{"compound": "Zn2AsI", "space_group": "P-6m2, No. 187", "system": "at 0.5 GPa", "method": "PBE", "density of states at the Fermi level [states/eV per atom]": 0.200, "mean Fermi velocity [10⁵ m/s]": 5.455}
{"compound": "TiV", "space_group": "Cmmm, No. 65", "method": "PBEsol", "density of states at the Fermi level [states/eV per atom]": 2.072, "mean Fermi velocity [10⁵ m/s]": 2.975}
{"compound": "CdAuSb", "space_group": "P4/nmm, No. 129", "method": "LDA", "density of states at the Fermi level [states/eV per atom]": 0.313}
{"compound": "RuNiAl2", "space_group": "P4/mmm, No. 123", "system": "+3.6% uniaxial strain along [001]", "method": "PBE", "density of states at the Fermi level [states/eV per atom]": 0.350, "mean Fermi velocity [10⁵ m/s]": 5.383, "uniaxial stress, positive in tension [GPa]": 7.603}
{"compound": "CaCoO2", "space_group": "P4/mmm, No. 123", "method": "WC", "density of states at the Fermi level [states/eV per atom]": 0.751, "mean Fermi velocity [10⁵ m/s]": 2.865, "spin polarisation near the Fermi level [%]": -75.00, "largest spin moment on one atom [μB]": 1.761}
{"compound": "PtNiSi", "space_group": "P6_3/mmc, No. 194", "system": "at 5 GPa", "method": "PBE", "density of states at the Fermi level [states/eV per atom]": 0.602}
{"compound": "VNiAg", "space_group": "Imm2, No. 44", "method": "PBE", "density of states at the Fermi level [states/eV per atom]": 0.805, "mean Fermi velocity [10⁵ m/s]": 2.876}
{"compound": "Ta", "space_group": "Fm-3m, No. 225", "method": "revPBE", "density of states at the Fermi level [states/eV per atom]": 1.214, "mean Fermi velocity [10⁵ m/s]": 5.538}
{"compound": "CoTe", "space_group": "P6_3/mmc, No. 194", "system": "-1.5% biaxial strain in the (0001) plane", "method": "PBE+SOC", "density of states at the Fermi level [states/eV per atom]": 0.795}
{"compound": "NiIrSi2", "space_group": "P21", "system": "at 12 GPa", "method": "PBEsol", "density of states at the Fermi level [states/eV per atom]": 0.330}
{"compound": "InBSbAs", "space_group": "R3m, No. 160", "method": "revPBE", "density of states at the Fermi level [states/eV per atom]": 0.381}
{"compound": "Al2PBi", "space_group": "R3m, No. 160", "system": "on the lattice of Al2PSb", "method": "PBEsol", "density of states at the Fermi level [states/eV per atom]": 0.053}
{"compound": "Ge3Sn3Si2", "space_group": "Cm", "system": "at 4.5 GPa", "method": "revPBE", "density of states at the Fermi level [states/eV per atom]": 0.023}
{"compound": "SrPbZrOsO6", "space_group": "I-4, No. 82", "method": "vdW-DF-C09", "density of states at the Fermi level [states/eV per atom]": 0.297, "spin polarisation near the Fermi level [%]": -66.68, "largest spin moment on one atom [μB]": 1.265}
{"compound": "TaNbC2", "space_group": "P-6m2, No. 187", "system": "at 3 GPa", "method": "LDA", "density of states at the Fermi level [states/eV per atom]": 0.371, "mean Fermi velocity [10⁵ m/s]": 5.418}
{"compound": "bcc Al", "method": "RPBE", "density of states at the Fermi level [states/eV per atom]": 0.410, "mean Fermi velocity [10⁵ m/s]": 16.52}